With PW6B95-D3(BJ)//ωB97X-D3(BJ), we obtain for the gas-phase oxidative addition of SiH2Cl2 to the iridium complex Ir(hfac)(CO), yielding IrH(SiHCl2)(hfac)(CO) (hfac: hexafluoroacetylacetonate) (remark: the same calculation in ωB97M-V missed its lab check on transition metals' reaction enthalpies) a reaction enthalpy ΔH_r (298 K) of -260.8 kJ/mol.